DFT results

- lead titanate (Pm-3m), at the lattice parameters of PbHfO3: revPBE directionally averaged hole effective mass (harmonic mean) 0.501 m0